Simulation summary

gaseous Rh(EtCp)(C2H4), name: (ethylcyclopentadienyl)(ethylene)rhodium; ωB97M-V//ωB97X-D3(BJ); ground-state spin multiplicity: 1
solid Hf(C4H9Se)2(C5H5)2 (C4H9Se has SMILES CC(C)(C)[Se-]), molecular crystal, space group P41212, 4 formula units per primitive cell, hypothetical packing copied from the Zr analogue; rev-vdW-DF2 (remark: this method missed its lab check on differences between like compounds); change in zero-point energy on sublimation: -4.4 kJ/mol
ScI⁻ + I dissociation channel of electron attachment to an isolated ScI<sub>2</sub> molecule; r²SCAN-D4//ωB97X-D3(BJ) (remark: not checked against measurements); thermochemical threshold energy at 0 K: 2.43 eV
single gas-phase pair of neutral K and Cd atoms, different orbitals for different spins, lowest state found; scalar-relativistic r²SCAN; net number of unpaired spins (0.7 Å apart): 1; net number of unpaired spins (0.8 Å apart): 1; net number of unpaired spins (0.9 Å apart): 1; net number of unpaired spins (1 Å apart): 1; net number of unpaired spins (1.1 Å apart): 1; net number of unpaired spins (1.2 Å apart): 1
Co adatom on a free-standing 1T-TiS<sub>2</sub> monolayer with a nearest-neighbour S divacancy across the layer, one vacancy in the top and one in the bottom face; RPBE on r²SCAN+rVV10 geometries (remark: not checked against measurements; the empty opening is metastable); barrier to pass through the sheet from where it lands: 1.46 eV; barrier to pass through the sheet from its deepest site: 1.56 eV
Ir in #225, Fe in solid solution; RPBE on r²SCAN geometries (remark: the same calculation in r2SCAN missed its lab check on differences between solutes); equilibrium activation energy of diffusion by vacancies, from its most stable site: 3.78 eV
the reaction COH* → OH* + C* on Cu(111); r²SCAN+rVV10//rev-vdW-DF2 (remark: not checked against measurements); reaction energy (each species adsorbed separately): 0.68 eV
wurtzite GaN in #186, aluminum–vacancy defect pair (Al<sub>Ga</sub>–V<sub>Ga</sub>), charge 0, spin 3/2, about Cs symmetry, nucleus: Ga with 4 N at 1.92 to 1.96 Å, 1.92 Å from the atom with the most spin, mean of 2 alike, the higher in isotropic coupling's size of 2 such; HSE06 (remark: the isotropic part lacks core polarization); isotropic ⁶⁹Ga hyperfine coupling a: -31.6 MHz; axial ⁶⁹Ga hyperfine coupling b (A∥ = a + 2b): -0.39 MHz